DFT results

hexagonal MoVS<sub>4</sub> (space group P-6m2), arsenic substitutional on sulfur (As<sub>S</sub>) (next to 3 V), 6.25% As doping / DFT (LDA) / electronic DOS in a window of about ±0.4 eV centered on the Fermi energy 0.465 states/eV per atom / total spin magnetic moment of the cell 0.004 μB / maximum atom-resolved spin moment 0.001 μB / spin polarization near E<sub>F</sub> -2.42 %